Calculated properties

formula; space group; system; theory; remark; result
α-Ge; -; Va_Ge–Va_Ge, net spin 1 μB at charge -1 and 2 μB at charge -2; HISS; "the spin is unsure; other motions may carry the capture; the carrier moves to other atoms on the way, and a lower barrier may exist; the carrier changes its orbital on the way; such barriers missed their lab check, and real ones can be far lower"; Marcus barrier height for hole trapping at the defect with charge -2 0.50 eV
β-Ga2O3; C2/m; Ta on Ga's site, on the Ga site with 6 O neighbours at a mean 2.00 Å, net spin 0 μB at charge +2 and 1 μB at charge +1; DD-r2SCAN; "the host also self-traps holes; such barriers missed their lab check, and real ones can be far lower"; Marcus barrier height for hole trapping at the defect with charge +1 2.44 eV
diamond cubic Si; Fd-3m; Al on Si's site next to interstitial Ni, net spin 1 μB at charge 0 and 0 μB at charge -1; DFT (r2SCAN); such barriers missed their lab check, and real ones can be far lower; Marcus barrier height for hole trapping at the defect with charge -1 0.26 eV
cubic GaAs; -; Na_Ga center, net spin 0 μB at charge 0 and 1 μB at charge -1; DFT (r2SCAN); "the spin is unsure; may be a broken-symmetry spin state; other motions may carry the capture; depends on the cell's size; from an extrapolated curve; such barriers missed their lab check, and real ones can be far lower"; Marcus-theory energy barrier to electron capture, initial charge 0 2.25 eV